Simulation summary

We ran mBEEF on In2Mg5Pd (I4/mmm) (ε_biax = +1% in the (001) plane) (remark: doubtful) and found that its density of states within about 0.2 eV of the Fermi level is 0.317 states/eV per atom. When O4PtSn (I4_1md) is calculated with DFT (r2SCAN), the hole mass (harmonic mean over directions) is 2.097 m_e. We ran BEEF-vdW on HNaTe (P2_1/m) and found that its lowest optical phonon at the zone centre (negative if imaginary) is 48.75 cm⁻¹. We ran hybrid DFT (HSE06) on CrCuV2 (P4/mmm) (remark: without LO-TO splitting) and found that its highest zone-center phonon frequency is 343 cm⁻¹. We ran DFT (r2SCAN) on LaOsRuSi2 (I-4m2) and found that its bulk modulus is 132 GPa. We ran DFT (r2SCAN) on Ge4SSeTe2 (C2/m) and found that its volume is 23.6 Å³ per atom. When Li2MgS4Sn (P-42m) is calculated with hybrid DFT (HSE06), the formation energy is -1.14 eV per atom. We ran MACE-MPA-0 (machine-learned potential) on TaWNiAl5 (Pmm2) and found that its bulk modulus is 163 GPa. When Mg2ZrTaN4 (Imma) (Imma order with 62% unlike pairs) is calculated with hybrid DFT (HSE06) (remark: doubtful: it includes the strain energy of another functional's geometry), the formation energy is -1.27 eV per atom. When Ir3PdSi4Sm2 (P-4m2) is calculated with DFT-PBEsol, the net magnetic moment is 1.13 μB per atom. When GeO4Sn (I-4) is calculated with DFT-PBEsol (remark: doubtful: two programs disagree under PBEsol), the Poisson's ratio (Hill average) is 0.291. We ran r2SCAN+rVV10 on O4VW (Pmc2_1) (in the unit cell of TiVO4) and found that its net magnetic moment is 0.34 μB per atom.